Simulation summary

[DFT-HSE06] C10H14O4Pt (P-1) (remark: doubtful): hole effective mass (harmonic mean over directions) = 1.952 m₀